| crystal | space group | method | result | experimental value |
|---|---|---|---|---|
| ScZr2N3 | P-3m1 | r2SCAN | density 6.30 g/cm³; energy above competing phases 12 meV/atom; cohesive energy 7.00 eV/atom; states at Fermi level 0.26 per eV per atom | - |
| YSc₃O₆ | P2₁/m | r2SCAN | density 4.61 g/cm³; energy above competing phases 42 meV/atom; cohesive energy 7.15 eV/atom | - |
| DyCl3 | C2/m | r2SCAN+rVV10 | density 3.75 g/cm³; energy above competing phases 37 meV/atom | density = 3.67 g/cm³ (273 K) |
| Rb₂Mg₅Ga₃ | I4/mmm | r2SCAN | density 3.02 g/cm³; energy above competing phases 48 meV/atom; cohesive energy 1.94 eV/atom; states at Fermi level 0.51 per eV per atom | - |
| Ir2ZrIn | R-3m | r2SCAN | density 14.03 g/cm³; cohesive energy 6.17 eV/atom; states at Fermi level 0.414 per eV per atom | - |
| Al2SiTe | Pna21 | r2SCAN+rVV10 | density 3.32 g/cm³; energy above competing phases 49 meV/atom; cohesive energy 3.87 eV/atom | - |
| LiGaGe-type LiZnSb | - | r2SCAN | density 5.31 g/cm³; energy above competing phases -45 meV/atom; cohesive energy 2.32 eV/atom | density = 5.222 g/cm³ (GaGeLi type) |
| Sr-hardystonite (Sr₂ZnSi₂O₇) | - | r2SCAN | density 4.10 g/cm³; energy above competing phases -22 meV/atom; cohesive energy 5.86 eV/atom | - |
| TaIr₅ | P4/mmm | r2SCAN+rVV10 | density 21.78 g/cm³; energy above competing phases 49 meV/atom; cohesive energy 8.17 eV/atom; states at Fermi level 0.71 per eV per atom | - |
| LiMn₂(PO₄)(P₂O₇) | C2 | r2SCAN | density 3.21 g/cm³; energy above competing phases 39 meV/atom; cohesive energy 5.22 eV/atom | - |
| MgSiO₃ | Pbca | r2SCAN | density 3.21 g/cm³; energy above competing phases -6 meV/atom; cohesive energy 6.05 eV/atom | density = 3.209 g/cm³ (orthoenstatite) |
| Ho7S8 | Fm-3m | r2SCAN | density 7.18 g/cm³; energy above competing phases -5 meV/atom; states at Fermi level 0.30 per eV per atom | - |
| cubic Laves phase LuAl₂ | - | r2SCAN | density 6.65 g/cm³; energy above competing phases -87 meV/atom; cohesive energy 4.38 eV/atom; states at Fermi level 0.56 per eV per atom | density = 6.552 g/cm³ (X-ray density) |
| Cu2ZnSnSe2S2 | Fmm2 | r2SCAN | density 5.18 g/cm³; energy above competing phases 22 meV/atom; cohesive energy 3.44 eV/atom | - |
| V2O3F3 | P1 | r2SCAN+U | density 3.44 g/cm³; energy above competing phases 23 meV/atom | - |
| Y₂Mn₂Ni₁₅ | R-3m | r2SCAN | density 8.12 g/cm³; energy above competing phases 40 meV/atom; cohesive energy 4.67 eV/atom; states at Fermi level 0.83 per eV per atom | - |